First-principles data

crystal	theory	ideal work of separation (W$_{sep}$) [J/m^2]	shortest film–substrate distance [angstrom]	interfacial dipole energy [eV]
terbium vanadate (100) (I4$_{1}$/amd) grown on germanium telluride (111) (Fm$\bar{3}$m)	r2SCAN+rVV10	0.310	2.06	-0.0906